Simulation summary

Compound, Case, Method, Remark, Result
amorphous In-Ga-Zn-O (In:Ga:Zn = 2:1:2), "In atom (bonded to 6 O; 2.67 Å from the defect) at interstitial H (charge +1; as a hydroxyl; nearest metals In at 2.6 Å, In at 2.7 Å, Zn at 2.7 Å, Zn at 2.8 Å and Zn at 3.0 Å)", r²SCAN, "such values missed their lab check, which had only other elements; a learned potential made the glass", C_Q(¹¹⁵In) 143 MHz; electric field gradient asymmetry parameter 0.48
gaseous PbCl, name: lead monochloride, binary-encounter-Bethe (BEB) theory on Hartree-Fock orbitals with an ωB97M-V threshold, "not checked against measurements; too low, as an outer core shell is left out", Maxwell-averaged electron ionisation rate coefficient ⟨σv⟩ at Te = 2 eV 7.1e-16 m³/s; Maxwell-averaged electron ionisation rate coefficient ⟨σv⟩ at Te = 3 eV 3.9e-15 m³/s; Maxwell-averaged electron ionisation rate coefficient ⟨σv⟩ at Te = 5 eV 1.9e-14 m³/s; Maxwell-averaged electron ionisation rate coefficient ⟨σv⟩ at Te = 10 eV 7.5e-14 m³/s
the gas-phase dissociative electron attachment e⁻ + CHCl → CH + Cl⁻, -, PBE0-D3(BJ)//ωB97X-D3(BJ), not checked against measurements; a ground state's spin is unsure, thermochemical threshold at 0 K 0.60 eV
wurtzite Ga0.75Sc0.25N with Gd on 4.17% of the cation sites, "stress-free, one quasi-random Ga34Sc12Gd2N48 cell, single domain", GGA-PBEsol, the same calculation in r2SCAN+rVV10 missed its lab check, "piezo coefficient d33 11.6 pm/V; piezo coefficient d31 -4.6 pm/V; piezo coefficient d15 -3.9 pm/V; piezoelectric strain coefficient d33,f of a laterally clamped film, along c 7.06 pm/V"